Calculated properties

MgZn7Se8 in F-43m, Bi on Mg's site, an ordered alloy by r2SCAN (remark: this charge state isn't settled) → Bader charge of the Bi atom (defect charge +2) 1.10 e